We ran HSE06 on a neutral germanium-on-nickel antisite defect in Hf4NiGe [I422, tetragonal] (24-atom cell, from the pure elements) (remark: doubtful: it includes the strain energy of another functional's geometry) and found that its E_form is -1.57 eV.

We ran r2SCAN on the (110) surface of CuAl4 [I4/mmm, tetragonal] (8.0 Å film) and found that its WF is 4.46 eV.